| Formula | Space group | Case | Method | E_vac − EF [eV] |
|---|---|---|---|---|
| hexagonal CaYPt4Sn2 intermetallic | P-6m2 | (11-20) surface, 11.3-Å-thick slab | HISS | 4.02 |